Computed values

vdW-DF3-opt1 run on ordered Sn0.5Ge0.5As (I-42d) finished: formation energy = 0.14 eV/atom
DFT (LDA) run on NaGaSTe (Cc) (remark: doubtful: it includes the strain energy of another functional's geometry) finished: formation energy = -0.77 eV/atom